DFT results

With HSEsol, we obtain for Hf<sub>6</sub>WSi (Pm-3, no. 200) a calculated energy gap of 0.00 eV.
With hybrid DFT (HSE06), we obtain for Ba<sub>3</sub>Pb<sub>5</sub>O<sub>8</sub> (I4mm, no. 107) a calculated energy gap of 2.38 eV.